Simulation summary

At the Meep, on r2SCAN level, hexagonal MnRhSn (P6<sub>3</sub>/mmc) shows a dense-line contrast of the mask of 96.6 % and a mask ΔBF between two pitches of 5.8 nm. According to Meep, on r2SCAN, tetragonal Ir<sub>3</sub>Ge (I4/mcm) has a dense-line contrast of the mask of 94.6 % and a mask ΔBF between two pitches of 7.2 nm.